First-principles data

[WC] beta-tin Si (I41/amd): electronic density of states near the Fermi level (within about 0.2 eV) = 0.362 states/eV per atom, Fermi-surface average of v_F = 12.46 10⁵ m/s